H-terminated Si(110) except at the reaction site, reaction Si4H10(g) → Si2H5* + Si2H5* (dissociative adsorption) at two bonded surface atoms (bare Si and bare Si), surface supercell of 1.25 nm² by r2SCAN+rVV10 (remark: this method missed its lab check on barriers; a lower path may exist; crowded by its periodic images) → forward reaction barrier from the adsorbed state 0.53 eV, ΔE‡ measured from the infinitely separated reactants -0.19 eV, Ea,rev 2.40 eV, energetic span of the reaction path (largest rise from any state to a later one) 0.53 eV
amorphous MoO3 with 4.1 OH/nm² (model of the native oxide on Mo), reaction MoOCl4 → MoOCl3* + Cl*, supercell area of 1.46 nm² by HSE06-D3(BJ)//r2SCAN+rVV10 (remark: r2SCAN+rVV10 missed its lab check on barriers; from a constrained structure, not a true saddle; one patch of a glass that a learned potential made) → transition-state energy relative to the adsorbed state 0.79 eV, transition-state level, with the zero of energy at the separated reactants -0.19 eV
hydrogenated amorphous silicon carbonitride (SiCN:H) with 39% H (modelled as Si36N22C28H54), reaction Si-H + NH3 → Si-NH2 + H2 of one molecule with one Si-H bond, mean over 3 typical bonds by r2SCAN+rVV10 (remark: barely checked against measurements; the glass is a bond-switching model; probably about 0.2 eV too low, to judge by coupled cluster on molecules) → activation energy Ea from the lowest-energy pre-reaction state at the bond 1.97 eV
4H-SiC(0001) with bilayer steps and an adsorbed H layer, reaction H(g) + H* → H2(g) (abstraction by a radical) at a surface C atom at a step's edge, surface supercell of 2.62 nm² by HSE06-D3(BJ)//r2SCAN+rVV10 (remark: r2SCAN+rVV10 missed its lab check on barriers) → forward reaction barrier from the adsorbed state 0.30 eV, ΔE‡ measured from the infinitely separated reactants 0.26 eV, backward barrier from the adsorbed products 0.38 eV, overall activation energy, largest rise from any state to a later one, with desorption included 0.30 eV
amorphous SiO2 surface with an OH density of 4.1 nm⁻², etch step (*O)3SiF + HF(g) → (*O)2SiF2 + *OH (HF breaking the Si-O back bond, with a neighbouring group of the surface as the proton's relay), starting geometry around one Si atom: Si-F bond of 1.58 Å, Si-O bonds of 1.60, 1.61 and 1.63 Å, in a cell of 1.45 nm² by r2SCAN+rVV10 (remark: this method missed its lab check on barriers; one patch of a glass that a learned potential made; one site of one small amorphous model; the reference surface relaxed to a lower form; the surface is metastable, as it has a lower form) → intrinsic barrier from the adsorbed state 0.88 eV, relative energy of the transition state, with the separated reactants as zero 0.22 eV, reverse reaction barrier 1.62 eV
monoclinic HfO2(-111) ALD starting surface with 2.3 terminal hydroxyls and 2.3 bridging hydroxyls (OH) per nm², reaction O-H* + Ir(acac)3 → O-Ir(acac)2* + Hacac (first ligand exchange), surface supercell of 1.31 nm² by HSE06-D3(BJ)//r2SCAN+rVV10 (remark: r2SCAN+rVV10 missed its lab check on barriers; crowded by its periodic images) → forward reaction barrier from the adsorbed state 1.71 eV, reverse barrier (from the adsorbed state) 2.62 eV
Si0.5Ge0.5(100)-2×1 capped with one Cl per dimer atom, etch step Cl2(g) → Cl (held as an anion, near the surface but with no covalent bond to it) + Cl (on the site's own Si and its neighbour Ge), with the surface's Si-Ge (the named bond) parted (the first reaction of Cl2 near the Si-Ge dimer bond of (*Ge)(*GeCl)(*Si)SiCl), cell area 1.22 nm² by rev-vdW-DF2//r2SCAN+rVV10 (remark: r2SCAN+rVV10 missed its lab check on barriers; another bond may react more easily; one random arrangement of the alloy) → intrinsic barrier from the adsorbed state 0.44 eV, relative energy of the transition state, with the separated reactants as zero 0.25 eV, reverse reaction barrier 0.52 eV, effective barrier, defined as the largest rise from any state to a later state 0.44 eV
pristine TiN(100), reaction pyridine → C5H4N* + H* (by C-H scission, with the H going to the surface's N), supercell area of 1.16 nm² by optB88-vdW//r2SCAN+rVV10 (remark: r2SCAN+rVV10 missed its lab check on barriers; its electronic state is in doubt) → transition-state energy relative to the adsorbed state 1.23 eV, transition-state level, with the zero of energy at the separated reactants 0.16 eV
H-terminated Ge(111) (one H per surface Ge atom), etch step (*Ge)SiH2F + H2O(g) → *GeH + SiH2F(OH)(g) (H2O breaking the last Si-Ge back bond), in-plane cell area of 1.25 nm² by RPBE//r2SCAN+rVV10 (remark: r2SCAN+rVV10 missed its lab check on barriers) → ΔE‡ relative to the adsorbed reactants 0.97 eV, transition-state energy minus the sum of the isolated reactant energies 1.08 eV, backward barrier from the surface-bound products 1.73 eV, overall activation energy (maximum energy rise from any state to any later state, desorption included) 1.08 eV
GaAs(001)-β2(2×4), clean, reaction GaCl3(g) → GaCl2* + Cl* (dissociative adsorption; GaCl2 goes to the Ga atom and Cl to the As atom) at a threefold atom at the trench's edge and the dimer atom that it bears (bare Ga and bare As), surface supercell of 2.55 nm² by rev-vdW-DF2//r2SCAN+rVV10 (remark: r2SCAN+rVV10 missed its lab check on barriers; one fragment hasn't reached its own site) → forward reaction barrier from the adsorbed state 1.49 eV, ΔE‡ measured from the infinitely separated reactants 0.08 eV
amorphous MgSiO3, reaction Si-O + NH3 → Si-NH2 + H-O of one molecule with one Si-O bond, at one 1.63 Å bond picked as typical, with the attacked Si bonded to 4 O, and the leaving O to 2 Si at an angle of 125° to the bond by r2SCAN on r2SCAN+rVV10 geometries (remark: barely checked against measurements; a learned potential made the glass; other bonds change too; probably about 0.2 eV too low, to judge by coupled cluster on molecules; the search is unsure in glasses with a metal; includes the molecule's move from another atom, where it may react more easily) → activation energy Ea from the lowest-energy pre-reaction state at the bond 3.86 eV
a-Si3N4 with 4.3 NH2/nm² and 4.3 NH/nm², reaction N-H* + SiH3(NiPr2) → N-SiH2(NiPr2)* + H2 (SiH3(NiPr2) = (diisopropylamino)silane), supercell area of 1.16 nm² by rev-vdW-DF2//r2SCAN+rVV10 (remark: r2SCAN+rVV10 missed its lab check on barriers; a lower path may exist; its edge-sharing tetrahedra may be unusually reactive; one patch of a glass that a learned potential made; the slab has a lower form) → transition-state energy relative to the adsorbed state 1.28 eV, transition-state level, with the zero of energy at the separated reactants 0.68 eV
RuAl(110) with 4.0 F per nm² on its terrace, etch step *AlF2 + *F → AlF3(g) (the Al is an adatom, and takes F from the terrace), cell area 1.00 nm² by rev-vdW-DF2//r2SCAN+rVV10 (remark: not checked against measurements; its electronic state is in doubt; r2SCAN+rVV10's magnetism here may be an artefact) → activation energy Ea 0.32 eV, backward barrier from the adsorbed product state 0.60 eV, overall energy barrier, desorption included (largest energy rise from any state to any later state) 1.58 eV
amorphous Al2O3 surface with an OH density of 7.2 nm⁻², reaction CHO2* + H* → HCOOH at a full inhibitor layer of HCOOH (bound by HCOOH + OH* → CHO2* + H2O; 4.5 per nm²), supercell area of 1.11 nm² by r2SCAN+rVV10 (remark: this method missed its lab check on layers' densities and losses; one patch of a glass that a learned potential made; other bonds change too; the slab has a lower form) → activation energy barrier 1.14 eV, reaction energy with products adsorbed 1.01 eV, overall reaction energy to the desorbed, non-interacting products 1.53 eV, product desorption energy 0.52 eV
hydrogenated amorphous silicon carbonitride (SiCN:H) with 21% H (modelled as Si46N32C26H28), reaction Si-C + HF → Si-F + H-C of one molecule with one Si-C bond, at the bond with the lowest transition state found by r2SCAN+rVV10 (remark: barely checked against measurements; the glass is a bond-switching model; this glass's gap and easiest reactions may be those of defects; probably about 0.2 eV too low, to judge by coupled cluster on molecules) → activation energy Ea from the lowest-energy pre-reaction state at the bond 0.30 eV
hydroxylated monoclinic ZrO2(-111), with 4.5 bridging OH per nm², reaction O-H* + InMe3 → O-InMe2* + CH4 (first ligand exchange), simulation cell of area 1.33 nm² by rev-vdW-DF2//r2SCAN+rVV10 (remark: r2SCAN+rVV10 missed its lab check on barriers) → barrier height ΔE‡ referenced to the adsorbed reactant state 0.65 eV, energy of the activated complex with the isolated reactants taken as zero -0.42 eV, backward activation energy from the adsorbed product complex 1.73 eV, overall activation energy (maximum energy increase from any state to any later state, including desorption) 0.65 eV